DFT results

B3LYP gives CuPt-ordered InGaSb2 (1 GPa) a computed lowest direct band-gap energy E_dir of 0.465 eV. As measured, Ga0.5In0.5Sb (alloy, F-43m) at ambient pressure has a band gap of 0.34 eV. r2SCAN0 predicts that ScCu2InO4 [P-3m1, trigonal] has a computed lowest direct band-gap energy E_dir of 4.170 eV.